Simulation summary

post-reaction complex for the gas-phase ligand metathesis ReCl₅ + SiH₂Cl₂ → ReHCl₄ + SiHCl₃, triplet by ωB97X-D3(BJ) -> Si-Cl bond distance (bond that forms during the reaction) 2.08 Å, silicon-chlorine bond order from Mayer analysis for the bond that the reaction forms 0.99
the transition state of the gas-phase ligand exchange SiH2Cl2 + SiH4 → SiH3Cl + SiH3Cl, singlet path by ωB97X-D3(BJ) -> forming Si–Cl bond length 2.47 Å, Mayer bond order of the incipient Si···Cl bond 0.51